Calculated properties

Q: What does PBEsol on HSE06 geometries give for the Mo interstitial (Mo$_\text{i}$) in monoclinic HfO$_{2}$ (charge -1, spin 1/2, about C1 symmetry, nucleus: Mo with 5 O at 2.12 to 2.36 Å and 3 Hf at 2.53 to 2.82 Å, part of the defect and with the most spin) (remark: transition-metal guests' couplings missed their lab check; the orbital term is left out, and may be large)?
A: The isotropic ⁹⁵Mo hyperfine coupling a is 40.6 MHz and the axial ⁹⁵Mo hyperfine coupling b (A∥ = a + 2b) is 24.5 MHz.

Q: What does ωB97M-V//ωB97X-D3(BJ) give for dissociative electron attachment to gas-phase BFI$_{2}$ yielding F⁻ and BI$_{2}$ (remark: not checked against measurements)?
A: The thermochemical threshold at 0 K is 3.67 eV.

Task: estimate the HSE06 result for Na on Ge's site in rutile GeO2 (P42/mnm) (remark: a charge may not be stable).
Answer: E$_{ZPL}$ (electron capture, initial charge -2) 2.40 eV, lattice reorganization energy λ (e⁻ capture, initial q = -2) 1.43 eV, mean energy of the phonons coupled to electron capture by a center of charge -2 60 meV, Huang–Rhys factor (lower bound) for electron capture in the -2 charge state 23.7, classical barrier for nonradiative electron capture in the -2 charge state 0.17 eV and E$_{em}$ (radiative e⁻ capture, initial charge -2) 0.97 eV

Task: estimate the HSE06 result for a Zr dopant on a Ca site (Zr$_\text{Ca}$) in fluorite CaF$_{2}$ (remark: less sure for a partly filled d or f shell; the host's gap may be too narrow).
Answer: double donor level (+2/+1) above E$_{v}$ 6.21 eV, double donor level (+2/+1) below E$_{c}$ 3.23 eV, donor level (+1/0) above E$_{v}$ 7.61 eV and donor ionization energy (+1/0) 1.83 eV

Task: estimate the HSE06 result for Cu on Si's site in diamond cubic Si (Fd-3m) (charge 0, spin 1/2, about Cs symmetry, nucleus: Si with 1 Cu at 2.28 Å and 3 Si at 2.32 to 2.37 Å, 3.8 Å from the atom with the most spin) (remark: not the lowest state that a search found; not HSE06's ground state; may be spin-contaminated; sensitive to the k-mesh).
Answer: site spin magnetisation (Voronoi-cell integration) 0.113 electrons, N$_{s}$↑ − N$_{s}$↓ in the atom's PAW sphere 0.008 electrons, PAW-sphere p spin population of the atom 0.044 electrons and atomic d spin population ρ$_{d}$ (PAW sphere) 0.002 electrons

Q: What does HSE06 give for O interstitial in 2:1:3 (In:Ga:Zn) amorphous In-Ga-Zn oxide (at a site where it rests at charge 0 as a peroxide ion, with O bonded to Zn at 1.95 Å, Zn at 2.13 Å, In at 2.24 Å, and O bonded to Zn at 2.02 Å, Ga at 2.16 Å, Zn at 2.47 Å) (remark: a learned potential made the glass; not checked against measurements, and a related check on crystals missed; a single hole may be bound too weakly; one site in one model; a lower form of another sort isn't counted)?
A: The acceptor level (0/-1) below E$_{c}$ is -0.09 eV and the acceptor ionization energy (0/-1) is 2.30 eV.

Q: What does rev-vdW-DF2 give for the reaction Zn(iPr-amd)* → Zn* + iPr-amd* on Co(0001) (iPr-amd: N,N'-diisopropylacetamidinate)?
A: The transition-state Zn–N bond length for the bond being broken is 2.48 Å, the modulus of the imaginary harmonic frequency of the transition structure on a rigid slab is 37 cm-1, the total net Bader charge of the adsorbed species in the TS geometry is -0.43 e and the ZPE correction to E$_{a}$,fwd is -0.03 eV.

Q: What does ωB97X-D3(BJ) give for gaseous TaH3⁺ (doublet, cation of: tantalum trihydride)?
A: The Ta Hirshfeld charge is 1.14 e, the Hirshfeld charge on each H atom is -0.05 e, the spin population (Hirshfeld) of the tantalum atom is 0.99 and the spin population (Hirshfeld) of each hydrogen atom is 0.00.

Q: What does LAK on r2SCAN geometries give for a Ga atom (bonded to 4 O; 3.81 Å from the defect) at interstitial H (charge -1; as H on metal; nearest metals Zn at 1.7 Å, In at 2.1 Å, Zn at 2.9 Å, In at 2.9 Å and Ga at 3.3 Å) in low-density a-InGaZnO$_{4}$ model with ρ = 4.75 g·cm⁻³ (remark: such values missed their lab check; a learned potential made the glass; usually not the lowest form at this charge)?
A: The ⁷¹Ga quadrupolar coupling constant C_Q is -20.6 MHz.

Q: What does HSE06 (relaxed in HSE06) give for H interstitial in 1:1:2 (In:Ga:Zn) amorphous In-Ga-Zn oxide (mean over sites) (remark: a learned potential made the glass; probably too shallow; leaves out levels buried in the valence band, so may be too shallow)?
A: The ε$_{occ}$(H) − E$_{CBM}$, q = -1 is -2.03 eV.

Q: What does r2SCAN give for an In atom inserted into amorphous Ta$_{2}$O$_{5}$ (charge +2, Fermi level at mid-gap, mean over cells' lowest sites) (remark: not checked against measurements; a learned potential made the glass)?
A: The dissolution energy relative to bulk In is -0.59 eV and the solution energy referenced to the isolated In atom is -2.99 eV.

Q: What does ωB97X-D3(BJ) give for an intermediate in the gas-phase exchange of ligands between Ga(C$_{2}$H$_{5}$)$_{3}$ and AlH$_{3}$ to give GaH(C$_{2}$H$_{5}$)$_{2}$ and AlH$_{2}$(C$_{2}$H$_{5}$) (singlet, with both the old and the new bonds)?
A: The separation of the aluminum and carbon atoms between which the reaction forms a bond is 2.12 Å and the Mayer bond order of the Al–C bond formed in the reaction is 0.62.

Task: estimate the a collision-limit estimate on PBE0-D3(BJ) result for the gas-phase reaction BMe2(nPr) → BMe2 + nPr (remark: not checked against measurements).
Answer: log10 of an upper bound on the high-pressure rate constant in s⁻¹ at 200 °C -24.7, log10 of an upper bound on the high-pressure rate constant in s⁻¹ at 300 °C -16.8 and log10 of an upper bound on the high-pressure rate constant in s⁻¹ at 400 °C -11.4

Q: What does ωB97X-D3(BJ) give for gaseous SiH2(NSi2H6)⁺ (singlet, cation of: (disilylamido)dihydridosilicon)?
A: The center–ligand internuclear distance R(Si–H) is 1.468 Å, the center–ligand internuclear distance R(Si–N) is 1.630 Å, the H-Si-H angle (at the central atom) is 121 degrees and the H-Si-N angle (at the central atom) is 120 degrees.

Task: estimate the HSE06 result for an As dopant on an In site (As$_\text{In}$) in cubic InP (F-43m, #216) (charge +2).
Answer: As–P distance to the 4 nearest P neighbors 2.37 Å and radial force constant k$_{r}$ between As and each of its 4 nearest P neighbours 5.2 eV/Å²

Task: estimate the RPBE result for Si_Nb-V_Nb pair in hexagonal NbSi$_{2}$ (P6$_{2}$22, #180) (remark: the same calculation in r2SCAN missed its lab check on diffusion in compounds).
Answer: defect formation energy (effective), E$_{f}$^eff, for the on-stoichiometry crystal at 300 °C 4.97 eV

Q: What does CCSD(T)//ωB97X-D3(BJ) give for the gas-phase dissociative ionization e⁻ + SbCl2(NMe2) → SbCl2 + NMe2⁺ + 2 e⁻ (remark: not checked against measurements; a ground state's spin is unsure; the ion is taken intact, though it has a lower isomer)?
A: The thermochemical threshold at 0 K is 11.42 eV.

Task: estimate the RPBE//r2SCAN+rVV10 result for the reaction MeSO3H → O3SMe* + H* (by O-H scission; MeSO3H = methanesulfonic acid) on bare Cu(111) (0.88 nm² cell) (remark: r2SCAN+rVV10 missed its lab check on barriers).
Answer: activation energy E$_{a}$ referenced to the adsorbed state 0.71 eV and energy of the transition state with respect to the separated reactants 0.94 eV

Q: What does r2SCAN+rVV10 give for the reaction Ru(tmm)(CO)3 → Ru(tmm)(CO)2* + CO (Ru(tmm)(CO)3 = tricarbonyl(trimethylenemethane)ruthenium) at a full inhibitor layer of trimethoxy(propyl)silane (bound by Si(nPr)(OMe)3 + H* → SiC5H13O2* + CH4O; 1.6 per nm²) on amorphous Ta$_{2}$O$_{5}$ surface bearing 4.7 OH groups per nm² (1.27 nm² cell) (remark: not checked against measurements; an unconfirmed saddle; one patch of a glass that a learned potential made; the slab has a lower form)?
A: The energy of the transition state with respect to the separated reactants is 1.01 eV, the activation energy E$_{a}$ referenced to the adsorbed state is 1.71 eV and the ΔE$_{TS}$ = E$_{TS}$(with inhibitor) − E$_{TS}$(without inhibitor), best site on each surface is 0.32 eV.

Task: estimate the ωB97M-V//ωB97X-D3(BJ) result for gaseous SiF2(OMe) (name: difluoro(methoxo)silicon) (remark: not checked against measurements).
Answer: IP_vert 9.26 eV, adiabatic ionization energy 7.76 eV, EA_v 1.27 eV, EA_ad 2.18 eV and anion vertical electron detachment energy (VEDE) 3.00 eV

Q: What does HSE06 give for an O vacancy with added H near the interface of amorphous SiO2 on amorphous InGaZnO4 (model 2) (3.2 Å into the amorphous InGaZnO4 from interface 1) (remark: one site in one model)?
A: The net spin polarization N↑ − N↓ in charge state +1 is 0.00 μ_B, the shortest interatomic distance from the H atom to a bonded neighbour, Ga, charge state +1 is 1.569 Å and the partial charge of the hydrogen atom from intrinsic atomic orbitals, charge state +1 is -0.27 e.

Q: What does r2SCAN+rVV10 give for Ba-alloyed SrTiO$_{3}$ perovskite with 5 Ba on the Sr sublattice per 8 formula units (one quasi-random cell, stress-free, space group Cm) (remark: not checked against measurements)?
A: The effective coordination number (ECoN) of Ba is 11.9, the largest barium shift from the ideal position is 0.08 Å, the mean bond distance around Ti is 1.955 Å, the shortest Ti–ligand distance is 1.867 Å, the effective coordination number (ECoN) of Ti is 5.5 and the largest titanium shift from the ideal position is 0.17 Å.

Q: What does HSE06 on r2SCAN geometries give for an In atom (bonded to 6 O at 2.04 to 2.49 Å) in amorphous In-Ga-Zn oxide (In:Ga:Zn = 5:1:3) (defect-free, quenched sample 2) (remark: such values missed their lab check, which had only other elements; a learned potential made the glass)?
A: The ¹¹⁵In nuclear quadrupole coupling constant (C_Q) is 296 MHz.

Task: estimate the optB88-vdW//rev-vdW-DF2 result for the reaction CO* → C* + O* on Si-terminated C54-TiSi2(111) precovered with 13.2 Si per nm² (1.36 nm² cell) (remark: the same calculation in rev-vdW-DF2 missed its lab check on clean surfaces' barriers; the surface itself rearranges; the search may have missed a lower arrangement of the layer; the clean surface's value is doubtful).
Answer: transition-state destabilisation relative to the clean surface, both energies referenced to the gas (positive = less stable) -0.21 eV

Q: What does ωB97M-V/C-PCM//B3LYP-D4 give for the oxidation of the Ge–Si bond in the SiGe cluster model GeH(SiH$_{3}$)F-SiH$_{3}$ by HO$_{2}$⁻ in water (3 further explicit waters, etchant at 1 mol/L, multistep oxidation) (remark: this method missed its lab check; no saddle was found, so a constrained structure stands in for it)?
A: The free energy of the Ge–O bond-forming transition state TS1 relative to the isolated reactants at 25 °C is 18.2 kJ mol⁻¹.

Q: What does G0W0@r2SCAN + r2SCAN relaxation energies give for S on O's site in ZrO2 (Pca21) (on the 4a site with 3 Zr + 1 O neighbours at a mean 2.23 Å) (remark: the host's gap may be too narrow; the carriers probably lie mostly on the host's atoms; not converged with the cell's size; not checked against measurements)?
A: The transition level (+2/0) above E$_{v}$ is 1.90 eV.

Q: What does HSE06-D3(BJ)//r2SCAN+rVV10 with a CCSD(T) cluster correction give for the reaction O-SiHCl2* + NH2 → O-SiCl2* + NH3 (hydrogen abstraction by a radical; following O-H* + SiHCl3 → O-SiHCl2* + HCl; the grafted Si is bonded to one O of the surface) on α-cristobalite SiO2(101) with 4.9 single silanols per nm² (1.63 nm² cell) (remark: not checked against measurements; no other adsorption site was searched)?
A: The pre-reaction adsorption energy (negative = energetically favorable) is -0.03 eV.

Task: estimate the RPBE//rev-vdW-DF2 result for AlHBr$_{2}$ adsorbed on the Al/Sc-terminated Al$_{3}$Sc(111) surface (remark: the same calculation in rev-vdW-DF2 missed its lab check on binding energies; some starts fell apart, so it may be short-lived).
Answer: Gibbs free energy change on adsorption (harmonic) at 200 °C and 10 Pa 0.22 eV, Gibbs free energy change on adsorption (harmonic) at 300 °C and 10 Pa 0.47 eV and Gibbs free energy change on adsorption (harmonic) at 400 °C and 10 Pa 0.72 eV

Q: What does r2SCAN-D4//ωB97X-D3(BJ) give for the gas-phase DEA reaction TaI$_{5}$ + e⁻ → TaI$_{4}$⁻ + I (remark: not checked against measurements)?
A: The thermochemical threshold at 0 K is -0.39 eV.

Q: What does CCSD(T)//PBE0-D3(BJ) give for the gas-phase reaction Al(N(CH3)2)2Br → AlH(N(CH3)2)Br + CH3NCH2 (remark: the same calculation in ωB97M-V missed its lab check on main-group barriers)?
A: The enthalpy barrier at 298 K for one step is 179.2 kJ mol⁻¹.

Task: estimate the HSE06 ΔSCF on r2SCAN geometries result for the N–Ga complex (N$_\text{O}$–Ga$_\text{i}$) in monoclinic Ga$_{2}$O$_{3}$ (charge 0, on the O site with 3 Ga at 1.84 to 1.94 Å, atom: O with 3 Ga at 1.81 to 1.88 Å, 1.9 Å from the defect) (remark: such values missed their lab check).
Answer: O 1s BE shift referenced to the same crystallographic site in the pristine host -0.59 eV and O 1s core-level shift with respect to the site-averaged pristine bulk value -0.46 eV

Q: What does r2SCAN give for substitutional Si on the Ni site at the Σ7(321)[-111] symmetric tilt grain boundary in CsCl-type NiAl (3.26 solute atoms per nm²) (remark: the solute changed the boundary's structure)?
A: The nearest-neighbor Si-Ni distance (shortest) is 2.29 Å, the nearest-neighbor Si-Al distance (shortest) is 2.48 Å and the grain boundary expansion relative to the clean boundary, measured along the boundary normal is 0.29 Å.